Computed values

With transition-state theory on optB88-vdW//r2SCAN+rVV10, we obtain for HfCl4 adsorbed on a full inhibitor layer of (dimethylamino)trimethylsilane (bound by SiMe3(NMe2) + H* → SiC3H9* + C2H7N; 2.3 per nm²), less one molecule per cell, on rutile SnO₂(110) bearing 4.7 on-top (terminal) OH and 4.7 bridging OH per square nanometre (1.29 nm² of surface per supercell) (remark: not checked against measurements; sensitive to the slab's thickness; with estimated vibrations) an activation energy for molecular desorption from the Arrhenius equation at 250 °C of 1.72 eV, a log10 of the molecular desorption rate constant in s⁻¹ at 150 °C of -2.5, a log10 of the molecular desorption rate constant in s⁻¹ at 250 °C of 1.4 and a log10 of the molecular desorption rate constant in s⁻¹ at 350 °C of 4.1.
With transition-state theory on optB88-vdW//r2SCAN+rVV10, we obtain for H2 adsorbed on a full inhibitor layer of acetylacetone (enol) (bound by Hacac + OH* → C5H7O2* + H2O; 2.5 per nm²) on disordered RuO₂ layer on Ru(0001), with 3.8 OH per nm² (a model of ruthenium's native oxide) (1.57 nm² of surface per supercell) (remark: r2SCAN+rVV10 missed its lab check on layers' densities and losses; its electronic state is in doubt; may be too slow, as its settled product isn't used; one patch of a glass that a learned potential made) an activation energy for molecular desorption from the Arrhenius equation at 250 °C of 0.05 eV, a log10 of the molecular desorption rate constant in s⁻¹ at 150 °C of 12.3, a log10 of the molecular desorption rate constant in s⁻¹ at 250 °C of 12.4, a log10 of the molecular desorption rate constant in s⁻¹ at 350 °C of 12.5 and a log10 of the molecular desorption rate constant in s⁻¹ at 450 °C of 12.5.
Calculations on dimethylbis(methylcyclopentadienyl)hafnium adsorbed on bare (110) face of molybdenum (1.12 nm² of surface per supercell) with transition-state theory on r2SCAN+rVV10 (remark: the adsorbed molecule has a nearly broken bond) yield an activation energy for molecular desorption from the Arrhenius equation at 250 °C of 2.64 eV, a log10 of the pre-exponential factor for molecular desorption in s⁻¹ at 250 °C of 20.0, a log10 of the molecular desorption rate constant in s⁻¹ at 150 °C of -11.4, a log10 of the molecular desorption rate constant in s⁻¹ at 250 °C of -5.4, a log10 of the molecular desorption rate constant in s⁻¹ at 350 °C of -1.3 and a log10 of the molecular desorption rate constant in s⁻¹ at 450 °C of 1.6.
Calculations on bis(cyclopentadienyl)nickel adsorbed on a full inhibitor layer of (dimethylamino)trimethylsilane (bound by SiMe3(NMe2) + H* → SiC3H9* + C2H7N; 2.8 per nm²) on non-crystalline SiO₂ with 4.1 surface OH groups per square nanometer (1.45 nm² of surface per supercell) with transition-state theory on optB88-vdW//r2SCAN+rVV10 (remark: not checked against measurements; one patch of a glass that a learned potential made; the slab has a lower form; with estimated vibrations) yield an activation energy for molecular desorption from the Arrhenius equation at 250 °C of 0.63 eV, a log10 of the molecular desorption rate constant in s⁻¹ at 150 °C of 8.6, a log10 of the molecular desorption rate constant in s⁻¹ at 250 °C of 10.1 and a log10 of the molecular desorption rate constant in s⁻¹ at 350 °C of 11.1.